DFT results

zinc-blende aluminum arsenide, Co_i, best-case growth conditions for incorporation, μ_Co = -0.17 eV with the elemental standard state as zero
functional: r2SCAN with HSE06 band edges
remark: a lower state may be missing; an unsure finite-size correction; not checked against measurements
ΔEf(q = +3) with the Fermi energy at the VBM: 1.61 eV

cubic boron nitride (BN) (No. 216), Mg_B, dopant-favourable growth limit, (Δμ_Mg, Δμ_B) = (-0.85, -1.6) eV with respect to the elements
functional: r2SCAN with HSE06 band edges
remark: not converged with the cell's size; not checked against measurements
ΔEf(q = +1) with the Fermi energy at the VBM: 5.53 eV
ΔEf(q = -1) with the Fermi energy at the VBM: 7.37 eV
E_form (EF at midgap): 4.47 eV

zincite (zinc oxide), Ti_Zn, dopant-favourable growth limit, (Δμ_Ti, Δμ_Zn) = (-3.5, 0) eV with respect to the elements
functional: r2SCAN with HSE06 band edges + a hydrogenic model with r2SCAN's band mass
remark: not checked against measurements
ΔEf(q = +1) with the Fermi energy at the VBM: -1.80 eV
ΔEf(q = 0) with the Fermi energy at the VBM: 0.71 eV

α-tin monoxide (No. 129), Bi_Sn, dopant-favourable growth limit, (Δμ_Bi, Δμ_Sn) = (0, 0) eV with respect to the elements
functional: r2SCAN+rVV10 with HSE06 band edges
remark: an unsure finite-size correction; not checked against measurements
ΔEf(q = +1) with the Fermi energy at the VBM: 1.03 eV
E_form (EF at midgap): 1.17 eV

cubic Y2O3 (Ia-3), interstitial P, in the growth that favours it most, with chemical potentials relative to the elements of -0.07 eV for P
functional: r2SCAN with HSE06 band edges
remark: a lower state may be missing; an unsure finite-size correction; not checked against measurements
ΔEf(q = +5) with the Fermi energy at the VBM: -9.94 eV
ΔEf(q = +3) with the Fermi energy at the VBM: -5.79 eV
E_form (EF at midgap): 2.69 eV

molybdenite (molybdenum disulfide) (No. 194), Ta_i, best-case growth conditions for incorporation, μ_Ta = -0.97 eV with the elemental standard state as zero
functional: r2SCAN+rVV10 with HSE06 band edges
remark: a lower state may be missing; the defect may not keep this charge in a larger cell; not checked against measurements
ΔEf(q = -2) with the Fermi energy at the VBM: 8.48 eV
ΔEf(q = -3) with the Fermi energy at the VBM: 10.11 eV

cassiterite (tin dioxide), C_O, dopant-favourable growth limit, (Δμ_C, Δμ_O) = (0, -2.81) eV with respect to the elements
functional: r2SCAN with HSE06 band edges
remark: an unsure finite-size correction; not checked against measurements
ΔEf(q = +6) with the Fermi energy at the VBM: -6.14 eV
ΔEf(q = +5) with the Fermi energy at the VBM: -4.72 eV
ΔEf(q = +4) with the Fermi energy at the VBM: -4.14 eV
E_form (EF at midgap): 1.56 eV

alpha-silicon nitride, Mg_Si, 6c site, 4 N neighbors, mean distance 1.73 Å, chemical potentials giving the lowest formation energy: Δμ(Mg) = -1.8 eV, Δμ(Si) = -1.6 eV (elemental references)
functional: r2SCAN with HSE06 band edges + a polaron self-interaction correction
remark: not checked against measurements
ΔEf(q = -1) with the Fermi energy at the VBM: 6.21 eV

corundum-type gallium oxide, Mo_i, best-case growth conditions for incorporation, μ_Mo = -0.09 eV with the elemental standard state as zero
functional: r2SCAN with HSE06 band edges
remark: a lower state may be missing; not checked against measurements
ΔEf(q = +2) with the Fermi energy at the VBM: -1.84 eV

wurtzite cadmium selenide (No. 186), Zn_Cd, dopant-favourable growth limit, (Δμ_Zn, Δμ_Cd) = (-0.2, 0) eV with respect to the elements
functional: r2SCAN+rVV10 with HSE06 band edges
remark: not checked against measurements
ΔEf(q = +2) with the Fermi energy at the VBM: 1.02 eV
ΔEf(q = 0) with the Fermi energy at the VBM: 0.10 eV
E_form (EF at midgap): 0.10 eV

3C-silicon carbide, Ga_C, dopant-favourable growth limit, (Δμ_Ga, Δμ_C) = (0, -0.59) eV with respect to the elements
functional: r2SCAN with HSE06 band edges
remark: not converged with the cell's size; the defect may not keep this charge in a larger cell; an unsure finite-size correction; not checked against measurements
ΔEf(q = +5) with the Fermi energy at the VBM: 4.49 eV
ΔEf(q = +4) with the Fermi energy at the VBM: 4.03 eV

zinc-blende GeSi (No. 216), Sb_Si, dopant-favourable growth limit, (Δμ_Sb, Δμ_Si) = (0, 0) eV with respect to the elements
functional: r2SCAN with HSE06 band edges + a hydrogenic model with r2SCAN's band mass
remark: not checked against measurements
ΔEf(q = 0) with the Fermi energy at the VBM: 1.24 eV

cubic magnesium oxide (MgO) (No. 225), Rh_Mg, dopant-favourable growth limit, (Δμ_Rh, Δμ_Mg) = (0, -4.43) eV with respect to the elements
functional: r2SCAN with HSE06 band edges
remark: not checked against measurements
ΔEf(q = +2) with the Fermi energy at the VBM: -3.31 eV
ΔEf(q = +1) with the Fermi energy at the VBM: -2.40 eV
ΔEf(q = 0) with the Fermi energy at the VBM: 1.46 eV
ΔEf(q = -1) with the Fermi energy at the VBM: 6.02 eV
ΔEf(q = -2) with the Fermi energy at the VBM: 13.28 eV
E_form (EF at midgap): 0.87 eV

AlSb (F-43m), interstitial B, with the pure elements as reservoirs
functional: HSE06
remark: a lower state may be missing; not checked against measurements
ΔEf(q = -1) with the Fermi energy at the VBM: 5.33 eV

tetragonal GeSi3 (No. 115), Bi_Ge, chemically ordered alloy, growth conditions giving the lowest formation energy, Δμ(Bi) = 0 eV, Δμ(Ge) = 0 eV with respect to elemental Bi and Ge
functional: r2SCAN with HSE06 band edges
remark: not checked against measurements
ΔEf(q = +1) with the Fermi energy at the VBM: 0.92 eV
ΔEf(q = 0) with the Fermi energy at the VBM: 1.77 eV
E_form (EF at midgap): 1.38 eV

rhombohedral indium gallium zinc oxide (ZnInGaO4) (No. 160), P_i, best-case growth conditions for incorporation, μ_P = -1.35 eV with the elemental standard state as zero
functional: r2SCAN with HSE06 band edges
remark: a lower state may be missing; an unsure finite-size correction; not checked against measurements
ΔEf(q = +3) with the Fermi energy at the VBM: -3.78 eV

cuprite cuprous oxide, Cr_i, best-case growth conditions for incorporation, μ_Cr = -3.96 eV with the elemental standard state as zero
functional: r2SCAN with HSE06 band edges
remark: a lower state may be missing; not checked against measurements
ΔEf(q = 0) with the Fermi energy at the VBM: 5.70 eV

orthorhombic hafnium oxide (HfO2) (No. 29), Ir_Hf, Δμi = 0 for all elements, relative to the elemental phases
functional: HSE06
remark: a hybrid suits this metal reservoir poorly; not checked against measurements
ΔEf(q = -1) with the Fermi energy at the VBM: 12.76 eV
ΔEf(q = -3) with the Fermi energy at the VBM: 21.11 eV

hexagonal lanthanum oxide, W_i, best-case growth conditions for incorporation, μ_W = 0 eV with the elemental standard state as zero
functional: r2SCAN with HSE06 band edges
remark: a lower state may be missing; not checked against measurements
ΔEf(q = +3) with the Fermi energy at the VBM: -4.03 eV
ΔEf(q = +2) with the Fermi energy at the VBM: -1.17 eV
ΔEf(q = +1) with the Fermi energy at the VBM: 2.16 eV
ΔEf(q = 0) with the Fermi energy at the VBM: 6.10 eV

wurtzite gallium nitride (No. 186), Zr_Ga, dopant-favourable growth limit, (Δμ_Zr, Δμ_Ga) = (-2.61, 0) eV with respect to the elements
functional: r2SCAN with HSE06 band edges + a hydrogenic model with r2SCAN's band mass
remark: not checked against measurements
ΔEf(q = 0) with the Fermi energy at the VBM: 2.30 eV

monoclinic Al7ScN8 (No. 8), Ta_i, ordered alloy, at the chemical-potential limit that minimizes the defect formation energy, μ_Ta = -0.43 eV referenced to the element
functional: r2SCAN with HSE06 band edges
remark: a lower state may be missing; an unsure finite-size correction; the host itself is unstable; the chemical potentials are unsure; not checked against measurements
ΔEf(q = +5) with the Fermi energy at the VBM: -3.66 eV

anatase titanium dioxide, Ta_i, best-case growth conditions for incorporation, μ_Ta = -1.01 eV with the elemental standard state as zero
functional: r2SCAN with HSE06 band edges
remark: a lower state may be missing; not checked against measurements
ΔEf(q = +3) with the Fermi energy at the VBM: -8.82 eV

C-type scandium oxide, F_O, dopant-favourable growth limit, (Δμ_F, Δμ_O) = (-5.81, -6.43) eV with respect to the elements
functional: r2SCAN with HSE06 band edges
remark: not checked against measurements
ΔEf(q = +1) with the Fermi energy at the VBM: -4.42 eV
ΔEf(q = -1) with the Fermi energy at the VBM: 6.10 eV
E_form (EF at midgap): -1.57 eV

Pb2ZrTiO6 (R3m), Mo on Ti's site, in the growth that favours it most, with chemical potentials relative to the elements of -1.9 eV for Mo and -5.26 eV for Ti
functional: r2SCAN with HSE06 band edges
remark: not checked against measurements
ΔEf(q = +2) with the Fermi energy at the VBM: -3.97 eV
ΔEf(q = +1) with the Fermi energy at the VBM: -1.62 eV
ΔEf(q = 0) with the Fermi energy at the VBM: 1.01 eV
ΔEf(q = -1) with the Fermi energy at the VBM: 3.81 eV
E_form (EF at midgap): -0.09 eV